First-principles data

[DFT (LDA)] CrMoRu [Imma] (remark: doubtful: it includes the strain energy of another functional's geometry): energy of mixing ΔE_mix (reference states: Cr2Ru and Mo2Ru, both in space group Fd-3m) = 31.23 meV/atom
[WC] CrMo3Ru2 [R-3m] (remark: doubtful: it includes the strain energy of another functional's geometry): energy of mixing ΔE_mix (reference states: Cr2Ru and Mo2Ru, both in space group Fd-3m) = 19.18 meV/atom